| crystal | space group | case | functional | remark | result |
|---|---|---|---|---|---|
| ordered RuGe0.2Si0.8 | P4/mmm | - | GGA-PBEsol | doubtful: the k-mesh, or the interpolation on it, may be too coarse | DOS within ~0.2 eV of E_F 0.100 states/eV per atom |
| PtPd3 | P-6m2 | on the lattice of PtAu3 | DFT-LDA | - | DOS within ~0.2 eV of E_F 2.552 states/eV per atom; ⟨v_F⟩ 2.180 10⁵ m/s |